Relaxed structures from a DFT study of a free-standing (100) film of 8 cation layers cut from tetragonal (P42/nmc) Hf0.5Zr0.5O2; indexed on a 3.6 × 3.6 × 5.2 Å cell, Hf and Zr in alternate planes, with 1 × (O replaced by NH) on each face per 37 Å² cell

They can include metastable forms, forms that only their symmetry keeps from distorting, and reference structures, such as a clean host or a free molecule. Many lattices were held, and may come from another functional. Learned potentials proposed many of the starting structures, and made any amorphous part.

A film (2 H, 8 Hf, 2 N, 30 O and 8 Zr atoms), relaxed in r2SCAN+rVV10:
50
Lattice="5.1805 0 0 0 7.1601 0 0 0 28.2" pbc="T T F"
H 4.216 5.483 6.984
O 3.25 5.463 7.08
O 1.038 1.698 7.571
O 3.474 1.769 7.833
O 0.965 5.432 7.902
Hf 2.252 0.014 8.02
Zr 2.185 3.509 8.012
Hf 4.918 1.783 9.264
O 3.669 3.793 9.471
O 3.64 6.907 9.466
O 1.075 0.178 9.715
N 1.073 3.376 9.658
Zr 0.07 5.302 9.781
O 4.138 1.736 11.199
O 1.547 5.347 11.272
Hf 2.623 3.561 11.362
Zr 2.609 0.045 11.453
O 4.085 5.395 11.537
O 1.661 1.823 11.772
O 3.7 3.451 13.131
O 1.113 7.044 13.111
Zr 0.019 1.829 13.169
O 3.73 0.121 13.25
O 1.125 3.689 13.293
Hf 5.177 5.351 13.272
Hf 2.586 0.031 14.929
O 1.457 1.694 14.91
Zr 2.564 3.553 15.032
O 4.032 5.261 14.951
O 4.063 1.933 15.069
O 1.468 5.5 15.089
O 0.923 3.56 16.429
Zr 5.154 5.338 16.748
O 3.68 7.149 16.663
Hf 5.142 1.822 16.839
O 1.038 0.036 16.93
O 3.627 3.648 17.003
Zr 2.514 0.08 18.421
N 1.511 2.007 18.543
O 1.508 5.205 18.487
O 4.096 1.589 18.73
O 4.124 5.637 18.735
Hf 2.846 3.6 18.937
Zr 0.4 1.874 20.189
Hf 0.331 5.369 20.181
O 1.62 7.111 20.3
O 4.291 3.614 20.367
O 1.546 3.685 20.631
O 4.514 7.082 21.12
H 3.548 7.063 21.216
